{"formula": "AlH2Cp adsorbed on Al-terminated Al3Ti(110)", "xc": "rev-vdW-DF2", "change in zero-point energy upon adsorption [eV]": 0.03, "Bader net charge Q_ads [e]": -1.27, "adsorption-induced work function shift Δφ for a surface area of 1.4 nm² per adsorbate [eV]": -0.31, "largest harmonic frequency of the adsorbed species [cm-1]": 3130}
{"formula": "zinc monoselenide (ZnSe)", "case": "Sn(Se) center, with the pure elements as reservoirs", "xc": "rev-vdW-DF2 with HSE06 band edges", "remark": "not checked against measurements", "formation energy ΔE_f with the Fermi level at the center of the bandgap [eV]": 3.77, "lowest-formation-energy charge state at midgap [e]": 0.00}
{"formula": "CH₃C(CH₃)CH₃ on Ru(101̄5)", "xc": "optB88-vdW//rev-vdW-DF2", "remark": "the same calculation in rev-vdW-DF2 missed its lab check", "formation energy ΔE_f with respect to gaseous CH₄ and H₂ [eV]": 1.58}
{"formula": "amorphous In-Ga-Zn oxide (In:Ga:Zn = 4:2:3)", "case": "O atom (of those within 4 Å) whose 1s level changes most at an O vacancy (charge +2)", "xc": "LAK with a full core hole on r2SCAN geometries", "remark": "such values missed their lab check; a learned potential made the glass; some sites aren't minima in HSE06; some sites include a lasting rearrangement of the glass", "O K-edge absorption centroid shift relative to the same atom without the defect, averaged over 16 sites [eV]": -0.11, "O K-edge XAS center-of-mass shift relative to the same atom with no defect (bottom of the range over 16 sites) [eV]": -0.54, "O K-edge absorption centroid shift relative to the same atom without the defect, maximum over 16 sites [eV]": 0.37, "spread (1 s.d.) of the shift in the centre of gravity of the O K-edge absorption among 16 sites [eV]": 0.20}
{"formula": "OH-terminated m-HfO₂(1̄11) (terminal OH: 2.3 nm⁻², bridging OH: 2.3 nm⁻²)", "case": "Hf atom (in C7H12HfNO; bonded to O, N and 5 C, and to 2 O of the surface) of the adsorbed product of the step O-Hf(C5H5)(NMe2)2* + H2O → O-Hf(C5H5)(NMe2)(OH)* + HNMe2 (earlier: HfCp(NMe2)3 binds at O-H and loses NMe2 as HNMe2), coverage 0.76 per nm²", "xc": "r2SCAN+rVV10", "remark": "the product may have lower forms", "d_Hf-O [angstrom]": 2.10, "d_Hf-N [angstrom]": 2.19, "shortest Hf–C bond length [angstrom]": 2.54, "Hf-C bond length (max) [angstrom]": 2.56, "shortest Hf(adsorbate)–O(surface) bond length [angstrom]": 1.93, "d_max(Hf–O_surf) [angstrom]": 2.17}
{"formula": "Cu(111) (clean surface)", "case": "reaction C5H7O2* + H2O → Hacac + OH* at a full inhibitor layer of acetylacetone (enol) (bound by Hacac → C5H7O2* + ½ H2; 2.7 per nm²), 1.48 nm² cell", "xc": "optB88-vdW//r2SCAN+rVV10", "remark": "r2SCAN+rVV10 missed its lab check on layers' densities and losses; from a constrained structure, not a true saddle", "transition-state energy referenced to the reactants at infinite separation [eV]": -0.05}
{"formula": "amorphous InGaZnO₄", "case": "O atom (neighbours In at 2.13 Å (which has 5 O), Ga at 2.17 Å (5 O), In at 2.21 Å (5 O), In at 2.25 Å (6 O); 2.35 Å from the defect) at an O vacancy (charge +2; the missing O was bonded to 3 In and 1 Zn; nearest metals In at 2.2 Å, In at 2.4 Å, Zn at 2.5 Å, In at 2.5 Å and Zn at 3.1 Å)", "xc": "r2SCAN ΔSCF", "remark": "not checked against measurements; a learned potential made the glass; without the cell's charged background, about 0.2 eV higher per unit of positive charge", "E_B(O 1s) − ⟨E_B(O 1s, defect-free film)⟩ [eV]": 0.32}
{"formula": "amorphous MoO₃ slab with a surface OH density of 4.1 per nm², modeling the native oxide on molybdenum", "case": "HfCl4 adsorbed on a full inhibitor layer of 3-hexyne (bound by hexyne + H* → C6H11*; 2.7 per nm²), 1.46 nm² cell", "xc": "transition-state theory on optB88-vdW//r2SCAN+rVV10", "remark": "not checked against measurements; one patch of a glass that a learned potential made; with estimated vibrations", "Arrhenius desorption activation energy of the intact molecule at 250 °C [eV]": 1.04, "log10 of the molecular desorption rate constant in s⁻¹ at 150 °C": 5.4, "log10 of the molecular desorption rate constant in s⁻¹ at 250 °C": 7.8, "log10 of the molecular desorption rate constant in s⁻¹ at 350 °C": 9.4}
{"formula": "H₃O⁺-mediated In–As bond hydrolysis in InCl₂(H₂O)–AsH₂ (InAs cluster model) in aqueous solution", "case": "3 further explicit waters, etchant at 1 mol/L, hydrolysis", "xc": "LC-ωPBE-D3(BJ)/SMD//B3LYP-D4", "remark": "this method missed its lab check; includes the metal's uptake of water; the metal may hold too few waters", "Gibbs free energy of the reactant complex relative to the separated reactants at 25 °C [kJ mol⁻¹]": 30.2, "Gibbs energy at 25 °C of the hydrogen-transfer transition state TS1 with respect to the infinitely separated reactants [kJ mol⁻¹]": 60.6, "G_INT − ΣG(isolated reactants) at 25 °C for the intact-bond intermediate with nothing new on the metal apart from water [kJ mol⁻¹]": 4.9, "Gibbs free energy of the product complex relative to the separated reactants at 25 °C [kJ mol⁻¹]": 12.7}
{"formula": "gaseous W(C6H6)", "case": "name: (benzene)tungsten", "xc": "r2SCAN-D4//ωB97X-D3(BJ)", "remark": "not checked against measurements; a ground state's spin is unsure", "ionisation energy (vertical) [eV]": 6.03, "IE_ad [eV]": 5.99, "vertical electron affinity [eV]": 0.90, "EA_ad [eV]": 0.92, "vertical detachment energy (VDE) of the anion [eV]": 0.89}
{"formula": "pristine NiAl (110) facet", "case": "O atom (bonded to Mo, and to Al of the surface) of intact adsorbed MoOCl4, coverage 1.08 per nm²", "xc": "r2SCAN ΔSCF on r2SCAN+rVV10 geometries", "remark": "its lab check passed, but had no case like this; may be in another magnetic state; at best metastable, as a reacted form is lower", "E_B(O 1s) (E_F = 0, calibrated to one experimental line) [eV]": 529.41}
{"formula": "Ni vacancy on Ni/Si-terminated δ-Ni2Si(001)", "case": "ideal cut, lowest-energy termination", "xc": "r2SCAN", "remark": "not checked against measurements; a lower path may exist; a lower form of the defect may exist; this ideal face wouldn't be stable in equilibrium", "jump attempt frequency across [010] in Vineyard's harmonic transition state theory [THz]": 850, "modulus of the imaginary normal-mode frequency at the saddle-point configuration, across [010] [THz]": 3.5}
{"formula": "non-crystalline In–Ga–Zn oxide with [In]:[Ga]:[Zn] = 1:2:1", "case": "O atom (bonded to 2 In and 1 Ga; 3.37 Å from the defect) at an O vacancy (charge +2; the missing O was bonded to 1 In and 2 Ga; nearest metals In at 1.8 Å, Ga at 1.9 Å, Ga at 2.2 Å, Ga at 3.5 Å and Zn at 3.7 Å)", "xc": "HSE06 on r2SCAN geometries", "remark": "such values missed their lab check; a learned potential made the glass; includes a lasting rearrangement of the glass", "¹⁷O quadrupolar coupling constant C_Q [MHz]": 5.19}
{"formula": "amorphous In-Ga-Zn oxide (In:Ga:Zn = 1:3:2)", "case": "O atom (bonded to 2 In and 1 Ga; 3.81 Å from the defect) at an O vacancy holding one H (charge +1; as H on metal; the missing O was bonded to 1 In and 2 Ga; nearest metals Ga at 1.9 Å, Ga at 1.9 Å, In at 2.7 Å, Zn at 3.4 Å and In at 3.5 Å)", "xc": "r2SCAN", "remark": "not checked against measurements; a learned potential made the glass; without the cell's charged background, about 0.2 eV higher per unit of positive charge; with the core hole its sign may differ", "initial-state O 1s binding energy relative to the average for oxygen in the defect-free film [eV]": -0.08, "O 1s BE shift (initial state only, same atom, defective minus pristine) [eV]": 0.06}
{"formula": "reaction Mo((CH3)3CN)2(N(CH3)2)2* → Mo((CH3)3CN)(N(CH3)2)2* + (CH3)3CN* on Mo(110) precovered with 3.4 N(CH3)2 per nm²", "case": "1.75 nm² cell", "xc": "harmonic transition-state theory on RPBE//rev-vdW-DF2", "remark": "may be too fast, as any rise to the separated fragments isn't counted", "log10 of the probability of reaction per impinging gas molecule at 300 °C, provided the layer does not block it": -73.6}
{"formula": "aqueous half-reaction [MoOF3(H2O)2] + e⁻ ⇌ [MoF3(OH)2(H2O)]⁻", "xc": "PBE0-D3(BJ)/SMD//B3LYP-D4 with 12 explicit outer waters", "remark": "the method's mean absolute error on like measurements is 0.19 V", "standard reduction potential on the SHE scale [V]": -0.55}